* monoclinic I₂Sn₃Te₂ in No. 12: r2SCAN+rVV10 mass density 5.612 g/cc, average nearest-neighbour interatomic distance 3.054 Å, a-axis length 14.82 Å, lattice constant b 4.482 Å, unit cell dimension c 7.792 Å, lattice parameter β (conventional cell) 98.56 deg
* BaCdSe2O6 in R-3: HSE06 hybrid DFT mass density 5.053 g/cc, average nearest-neighbour interatomic distance 1.871 Å, a-axis length 5.619 Å, unit cell dimension c 18.16 Å, mean distance d_avg of the 6 nearest atoms from the Cd site 2.336 Å
* CsMg2Cd2As3 in Pmmm: r2SCAN meta-GGA mass density 4.767 g/cc, average nearest-neighbour interatomic distance 2.836 Å, a-axis length 4.474 Å, lattice constant b 4.505 Å, unit cell dimension c 10.91 Å, mean distance d_avg of the 8 nearest atoms from the Cd site 2.961 Å
* In2BAl2Sb5 in Imm2: r2SCAN meta-GGA mass density 5.174 g/cc, average nearest-neighbour interatomic distance 2.560 Å, a-axis length 4.324 Å, lattice constant b 21.61 Å, unit cell dimension c 6.205 Å, mean distance d_avg of the 4 nearest atoms from the B site 2.391 Å
* tetragonal Cl₄I₂Rb₂S in No. 139: r2SCAN meta-GGA mass density 3.433 g/cc, average nearest-neighbour interatomic distance 2.738 Å, a-axis length 8.085 Å, unit cell dimension c 8.859 Å, mean distance d_avg of the 4 nearest atoms from the S site 2.336 Å
* orthorhombic ordered Ti₀.₂₅Hf₀.₇₅B in No. 25: r2SCAN meta-GGA mass density 10.52 g/cc, average nearest-neighbour interatomic distance 2.173 Å, a-axis length 3.180 Å, lattice constant b 3.454 Å, unit cell dimension c 9.005 Å, mean distance d_avg of the 7 nearest atoms from the Hf site 2.526 Å
* orthorhombic As₃Ga₃InP in No. 25: r2SCAN meta-GGA mass density 5.136 g/cc, average nearest-neighbour interatomic distance 2.455 Å, a-axis length 4.035 Å, lattice constant b 4.036 Å, unit cell dimension c 11.51 Å, mean distance d_avg of the 4 nearest atoms from the As site 2.504 Å
* SrSi2 in Pnma: r2SCAN meta-GGA mass density 3.074 g/cc, average nearest-neighbour interatomic distance 2.680 Å, a-axis length 8.593 Å, lattice constant b 6.486 Å, unit cell dimension c 11.15 Å, mean Sr–neighbor distance (9 nearest neighbors) 3.339 Å; vs measured: SrSi2 (phase not stated): density 3.35 g/cm³ (cubic)